According to r2SCAN, Tb₈CoGa₃ [P6₃mc] has a nearest neighbours (Tb–Co) of 2.68 Å and a nearest neighbours (Tb–Ga) of 2.94 Å.
According to r2SCAN, K₃Cu₂Cl₉ [P-3m1] has a nearest neighbours (Cu–Cl) of 2.28 Å and a nearest neighbours (K–Cl) of 3.37 Å.